DFT results

Q: What does LAK give for Ge3 Ir1 Sr1 in I4mm (structure optimized with r2SCAN)?
A: The mean Fermi velocity is 6.87 ×10⁵ m/s.

Task: estimate the r2SCAN+rVV10 result for polar orthorhombic (Pca21) ZrO2 with Lu on 12.5% of the cation sites and Ta on 12.5% of the cation sites (stress-free, one quasi-random Zr24Lu4Ta4O64 cell, uniform polarization reversal with oxygen crossing the cation planes, through Pbcm) (remark: not checked against measurements).
Answer: switching barrier 130.5 meV per formula unit, energy of the reversed state relative to the start, with the dopants left in place -0.4 meV per formula unit and spontaneous polarization (half the charge switched along c) 66.7 μC/cm²

Q: What does DFT (PBEsol) give for randomly placed interstitial O atoms in Rh in Fm3̄m (c = 5.8/100 per lattice site)?
A: The typical distance from O to the nearest O is 3.92 Å, the typical distance from O to the nearest Rh is 1.91 Å and the typical distance from Rh to the nearest Rh is 2.56 Å.

Q: What does LAK on r2SCAN geometries give for an O atom (neighbours Ga at 1.88 Å (which has 4 O), In at 2.11 Å (5 O), In at 2.14 Å (5 O); 2.93 Å from the defect) at an O vacancy (charge +1; the missing O was bonded to 4 In; nearest metals In at 2.2 Å, In at 2.3 Å, In at 2.3 Å, Ga at 3.3 Å and Ga at 3.6 Å) in amorphous In-Ga mixed oxide with a molar In-to-Ga ratio of 1:2 (remark: a learned potential made the glass; it may ionize in a larger cell; this form is never the stable one in HSE06)?
A: The net s spin on the atom (in its PAW sphere) is 0.010 electrons and the net p spin on the atom (in its PAW sphere) is 0.065 electrons.

Task: estimate the r2SCAN meta-GGA result for a Si dangling bond back-bonded to three O atoms near the SiO₂/Si(001) interface (depth in a-SiO₂ = 3.1 Å, relative to interface 1) (remark: one site in one model; one charge is only metastable; the same calculation in HSE06 missed its lab check).
Answer: transition level above valence band of Si (+1/0) -0.15 eV and transition level above valence band of Si (0/-1) 1.30 eV

Q: What does DLPNO-CCSD(T)/CBS//B3LYP-D4 plus ωB97M-V/SMD solvation give for the cleavage of the Si-H bond in SiHF₂-H by aqueous F⁻ (explicit solvation by 3 further H2O, 1 mol dm⁻³ etchant, by an associative mechanism) (remark: this method missed its lab check)?
A: The Gibbs energy barrier at 25 °C (largest rise from the reactants or any minimum reached first) is 106.8 kJ/mol and the log10 of the Eyring rate per bond in s⁻¹ (25 °C, 1 mol/L of etchant) is -5.9.

Q: What does r2SCAN+rVV10 give for the reaction [C4H9S]* + Hf(NO3)4 → NO3* + [C4H9S]Hf(NO3)3 at a full inhibitor layer of butanethiol (bound by BuSH → C4H9S* + ½ H2; 5.7 per nm²) on clean ruthenium (0001) surface (in-plane cell area 1.57 nm²) (remark: not checked against measurements; from a constrained structure, not a true saddle; the adsorbed precursor is ionized, so this holds only at about one per cell)?
A: The activation barrier (from the adsorbed state) is 3.96 eV.

Task: estimate the DD-PBE0 on HSE06 geometries result for V_N in N2 O1 Si2 in Cmc2₁ (charge -2, spin 1/2, about C1 symmetry, nucleus: N with 3 Si at 1.70 to 1.80 Å, 3.88 Å from the atom with the most spin).
Answer: isotropic ¹⁴N hyperfine coupling a 27.2 MHz, axial ¹⁴N hyperfine coupling b (A∥ = a + 2b) 1.56 MHz, quadrupole coupling eQVzz/h of ¹⁴N -2.21 MHz and net spin on the atom (in its Voronoi cell) 0.047 electrons

Q: What does HISS give for Pt_Si in zinc-blende Si₀.₅Ge₀.₅ (ordered alloy, total magnetic moment 1 μB for q = -1 and 0 μB for q = -2) (remark: the same atoms are lower as another defect; the spin is unsure)?
A: The mass-weighted displacement ΔQ between the charge states (-1/-2) is 3.22 amu^½ Å and the largest displacement of an atom between the charge states (-1/-2) is 0.16 Å.

Q: What does LAK on r2SCAN geometries give for an O atom (neighbours Ga at 1.86 Å (which has 3 O), Zn at 2.01 Å (4 O), In at 2.22 Å (5 O); 3.04 Å from the defect) at an O vacancy (charge +1; the missing O was bonded to 2 In and 1 Ga; nearest metals Ga at 1.8 Å, In at 2.3 Å, In at 2.6 Å, Zn at 2.7 Å and Ga at 3.1 Å) in amorphous InGaZnO₄ with a low mass density of 4.75 g cm⁻³ (remark: a learned potential made the glass; this form is never the stable one in HSE06)?
A: The net s spin on the atom (in its PAW sphere) is 0.005 electrons and the net p spin on the atom (in its PAW sphere) is 0.063 electrons.

Task: estimate the ωB97M-V//ωB97X-D3(BJ) result for the gas-phase dissociative ionization e⁻ + HC3N → CHCC⁺ + N + 2 e⁻ (parent molecule: cyanoacetylene).
Answer: thermochemical threshold energy at 0 K 17.51 eV

Task: estimate the r2SCAN meta-GGA result for a Ga atom (bonded to 5 O at 1.90 to 2.05 Å) in amorphous In-Ga-Zn-O (In:Ga:Zn = 1:3:2) (non-defective cell, melt-quench realization 1) (remark: such values missed their lab check; a learned potential made the glass).
Answer: quadrupole coupling C_Q of ⁷¹Ga 18.4 MHz and field-gradient asymmetry η 0.34